Formula & Space group & Method & Minimum optical phonon frequency ω_min at the Γ point (imaginary modes negative) [cm-1] \\
\hline
rhombohedral Sn₂Pb₃Se₂Te₃ & R3m & r2SCAN meta-GGA & -31.25 \\
tetragonal Cu₄Zn₃Al & I4/mmm & r2SCAN meta-GGA & 81.75 \\